Calculated properties

Task: estimate the B3LYP result for RbNaMgO2 (space group C2/c) (+1.5% biaxial strain in the (001) plane).
Answer: atomic volume 16.6 Å³/atom